Within r2SCAN+rVV10 shifted to the HSE06 gap, TiPbO3 (P21/m) is found to have a refractive index at 589 nm (perpendicular to the ab plane) of 2.30, a refractive index at 589 nm (along a) of 2.49 and a refractive index at 589 nm (along b) of 2.53. Measurements on TiPbO3 (tetragonal, P4mm) find a refractive index of 2.5715 (in the basal plane, 293 K).
MoWTe2Se2 (P3m1) was studied in r2SCAN+rVV10 shifted to the HSE06 gap, where its refractive index at 589 nm (across c) equals 4.59 and its refractive index at 589 nm (along c) equals 3.72.
ZrAs2Te (Pm) was studied in r2SCAN+rVV10 shifted to the HSE06 gap, where its refractive index at 589 nm (along b) equals 2.49, its refractive index at 589 nm (nearly perpendicular to the bc plane) equals 3.98 and its refractive index at 589 nm (at 3° from c) equals 3.35.
Within r2SCAN+U shifted to the HSE06 gap, CsCoSe2O8 (P-1) is found to have a refractive index at 589 nm (at 31° from c) of 1.85, a refractive index at 589 nm (at 38° from b) of 1.87 and a refractive index at 589 nm (at 21° from a) of 1.94.
Within r2SCAN+rVV10 shifted to the HSE06 gap, SrAl4Se7 (Pmn21) is found to have a refractive index at 589 nm (along a) of 2.46, a refractive index at 589 nm (along b) of 2.41 and a refractive index at 589 nm (along c) of 2.41.
TcHg2Cl8 (C2/m) was studied in r2SCAN+rVV10 shifted to the HSE06 gap, where its refractive index at 589 nm (at 11° from a) equals 2.14, its refractive index at 589 nm (along b) equals 2.22 and its refractive index at 589 nm (at 10° from c) equals 2.28.
Within r2SCAN+rVV10 shifted to the HSE06 gap, USr2Na3Te6 (C2/m) is found to have a refractive index at 589 nm (at 38° from a) of 2.59, a refractive index at 589 nm (along b) of 2.65 and a refractive index at 589 nm (at 17° from c) of 2.81.
Within r2SCAN shifted to the HSE06 gap, ZrTiCo2Sb2 (Pm) is found to have a refractive index at 589 nm (perpendicular to the ab plane) of 6.15, a refractive index at 589 nm (along a) of 6.26 and a refractive index at 589 nm (along b) of 6.27.